Crystal & Space group & Functional & Density of states within about 0.4 eV of the Fermi energy [states/eV per atom] \\
\hline
TiSn$_2$S$_2$Te$_4$ & C2/m, No. 12 & r2SCAN-L & 0.372 \\